First-principles data

* α-cristobalite SiO2(101) with 2.4 OSiMe3 and 2.4 OH per nm², F atom (in a molecule with no bond to the surface; bonded to C; one of 3 alike) of intact adsorbed CF3COOH, coverage 0.61 per nm²: PBEsol ΔSCF on r²SCAN+rVV10 geometries (remark: its lab check passed, but had no case like this; one of several forms of this termination; at best metastable, as a reacted form is lower) binding energy Eb of the fluorine 1s level with respect to the vacuum level of the surface without adsorbates (calibrated to one measured line) 693.38 eV
* clean Co(0001), F atom (bonded to 3 Co of the surface) of adsorbed atomic F, adsorbed at a surface density of 1.19 × 10¹⁴ per cm²: PBEsol ΔSCF on r²SCAN+rVV10 geometries (remark: its lab check passed, but had no case like this) F 1s BE (vs. EF, one-point calibration to experiment) 683.87 eV